First-principles data

## In5AlGa2PAs7 (No. 6), -3% equibiaxial strain in (100)
HSE results
largest Ga–ligand distance in the first coordination shell: 2.480 Å
strain along the (100) plane normal: 2.099 %

## InGa3Al2As2Sb4 (No. 1), uniaxial strain ε = +2% along [010]
HSE results
largest Ga–ligand distance in the first coordination shell: 2.706 Å
mean strain normal to the load axis: -0.591 %

## Cu2GaAlSe4 (Aem2), +1.2% biaxial strain in the (001) plane
r²SCAN results
largest Ga–ligand distance in the first coordination shell: 2.508 Å
strain along the (001) plane normal: -1.451 %

## Sc2Ga4AlInO12 (No. 5), uniaxial strain ε = -2% along [100]
r²SCAN results
largest Ga–ligand distance in the first coordination shell: 1.890 Å
mean strain normal to the load axis: 0.620 %

## K4Li2AlGaP4 (I222), at 4 GPa
HSE results
largest Ga–ligand distance in the first coordination shell: 2.403 Å
(V − V_0)/V_0: -9.645 %

## Mg2Co2Ga3 (No. 12), -2% equibiaxial strain in (001)
r²SCAN results
largest Ga–ligand distance in the first coordination shell: 3.091 Å
strain along the (001) plane normal: 1.865 %

## Zn2In2GaGe (No. 1)
r²SCAN results
largest Ga–ligand distance in the first coordination shell: 2.746 Å

## Zr3GaN (No. 63), uniaxial strain ε = +2% along [001]
r²SCAN results
largest Ga–ligand distance in the first coordination shell: 2.999 Å
mean strain normal to the load axis: -0.501 %

## CaIrGaSn (Cmc21)
r²SCAN results
largest Ga–ligand distance in the first coordination shell: 3.267 Å

## In3Ga3NP4As (No. 1)
HSE results
largest Ga–ligand distance in the first coordination shell: 2.407 Å

## Y3GaSe4S2 (No. 1)
r²SCAN results
largest Ga–ligand distance in the first coordination shell: 2.438 Å

## In2Ga2GeO8 (No. 12), -3% equibiaxial strain in (001)
r²SCAN results
largest Ga–ligand distance in the first coordination shell: 1.871 Å
strain along the (001) plane normal: 2.568 %